Eu2SbH (space group P4/nmm, No. 129) by r²SCAN => saturation magnetic polarisation Js 1.63 T, spin polarization at the Fermi level 100 %